DFT results

* Sc3Sb2S (P-3m1): DFT (r2SCAN) magnetic moment 0.0 μB per atom
* NiRh3 (P63/mmc): DFT (r2SCAN) magnetic moment 0.8 μB per atom
* V3MoO6 (R3): r2SCANh magnetic moment 0.0 μB per atom
* NiPd2Te2 (Ibam, orthorhombic): DFT (r2SCAN) magnetic moment 0.0 μB per atom